DFT results

r²SCAN+SOC run on Sr3ZnPtO6 (space group R-3c), holes finished: 300 K Seebeck coefficient when doped to 1e+18 carriers per cubic centimeter = 736 μV/K, 300 K Seebeck coefficient when doped to 1e+19 carriers per cubic centimeter = 537 μV/K, 300 K Seebeck coefficient when doped to 1e+20 carriers per cubic centimeter = 340 μV/K, 300 K Seebeck coefficient when doped to 1e+21 carriers per cubic centimeter = 146 μV/K
r²SCAN+SOC run on barium hafnium sulfide (BaHfS₃) (space group Pnma), electrons as charge carriers finished: 300 K Seebeck coefficient when doped to 1e+18 carriers per cubic centimeter = -430 μV/K, 300 K Seebeck coefficient when doped to 1e+19 carriers per cubic centimeter = -254 μV/K, 300 K Seebeck coefficient when doped to 1e+20 carriers per cubic centimeter = -139 μV/K, 300 K Seebeck coefficient when doped to 1e+21 carriers per cubic centimeter = -41 μV/K